HSE06 run on HfO2 in Pca21, Mg on Hf's site next to Si on Hf's site, charge -1, spin 1/2, about C1 symmetry, nucleus: Hf with 7 O at 2.05 to 2.32 Å, 3.45 Å from the atom with the most spin (remark: this charge is never the stable one; the electron may be partly the host's own; the isotropic part lacks core polarization) finished: isotropic hyperfine coupling constant of ¹⁷⁷Hf = -5.68 MHz, axial part (A∥ − A_iso)/2 of the ¹⁷⁷Hf hyperfine tensor = 0.16 MHz